{"formula": "W2MoVS8", "sg": "Pmm2", "case": "-2% biaxial strain in the (010) plane", "xc": "GFN1-xTB (tight binding)", "average DOS within approximately ±0.4 eV of the Fermi level [states/eV per atom]": 0.353, "strain energy [meV atom⁻¹]": 7.518, "mean in-plane normal stress in the tension-positive convention [GPa]": -3.910}
{"formula": "intermetallic SrAl₃Ga", "sg": "Cmme", "xc": "GGA-PBE", "average DOS within approximately ±0.4 eV of the Fermi level [states/eV per atom]": 0.266, "energy relative to the I4̄m2 ordering [meV atom⁻¹]": -2.672}
{"formula": "TaNbN₂ (tantalum niobium nitride)", "sg": "P321", "case": "+0.75% uniaxial strain along [1-100]", "xc": "GGA-PBE", "average DOS within approximately ±0.4 eV of the Fermi level [states/eV per atom]": 0.119}
{"formula": "intermetallic Ru₂PtAg", "sg": "P3m1", "case": "at 4 GPa", "xc": "SCAN", "average DOS within approximately ±0.4 eV of the Fermi level [states/eV per atom]": 0.642}
{"formula": "HfZrTaN₃ (hafnium zirconium tantalum nitride)", "sg": "P3m1", "case": "at 20 GPa", "xc": "r²SCAN", "average DOS within approximately ±0.4 eV of the Fermi level [states/eV per atom]": 0.328}
{"formula": "Mo", "sg": "I4/mmm", "xc": "RPBE", "average DOS within approximately ±0.4 eV of the Fermi level [states/eV per atom]": 0.952}
{"formula": "W₅GeSi₉", "sg": "Fmm2", "case": "-0.8% uniaxial strain along [010]", "xc": "GGA-PBE", "remark": "doubtful: the average over energy may be far from the value at the Fermi level itself, and can even change the other way", "average DOS within approximately ±0.4 eV of the Fermi level [states/eV per atom]": 0.150}
{"formula": "Ti₅Nb₅Ge₆ (titanium niobium germanide)", "sg": "Amm2", "case": "+3.6% uniaxial strain along [100], other dimensions held", "xc": "GGA-PBE", "average DOS within approximately ±0.4 eV of the Fermi level [states/eV per atom]": 0.750}